| Compound | Space group | Case | Method | Energy of substitution [eV] |
|---|---|---|---|---|
| YCe2O3 | P-3m1 | Gd incorporated on the Y sublattice, substitution level 1/4 | GGA-PBEsol | 0.05 |
| NaLiAl2O4 | C2/m | Ba substituting for Na, 1 in 4 | SevenNet-l3i5 (machine-learned potential) | 3.63 |